compound, symmetry, functional, Rh–Zn nearest-neighbor distance [Å], Zn–In nearest-neighbor distance [Å], La–Rh nearest-neighbor distance [Å]
InZnRhLa₂, "P2₁/m, no. 11", DFT-r2SCAN, 2.55, 2.74, 2.76